DFT results

- Ag3AsS3 in R3c, P substituting for As, 1 in 4: GGA-PBEsol lattice constant a 10.59 Å, cell parameter along the c axis 8.800 Å, average distance from the dopant site to its 3 nearest neighbors 2.157 Å, relative change in mean atomic volume -0.485 %
- TiMnZnPb in Pmm2, (110) surface plane, 7.1 Å slab: GGA-PBE (remark: doubtful) density of states N(E) averaged over approximately EF ± 0.2 eV 0.795 states/eV per atom, near-EF spin polarization -22.59 %, highest spin magnetic moment among all atomic sites 3.129 Bohr magnetons
- Al3PAsSb in P3m1, neutral point defect Va_Sb, 24 atoms per supercell, pure elements as reference: r²SCAN (remark: doubtful) E_f 3.2 eV
- GaAl5As6 in C2/m, (100) surface plane, 20.0 Å slab: r²SCAN theoretical energy gap 0.0 eV